DFT results

Calculations on trigonal In3Al3N4P2 [P3m1] with MACE-MPA-0 (machine-learned potential) yield a bulk modulus of 109 GPa.